crystal	symmetry	theory	formation energy [eV per atom]
LaSc$_2$N$_3$	P$\bar{3}$m1	PET-OMAD-S (machine-learned potential)	-1.65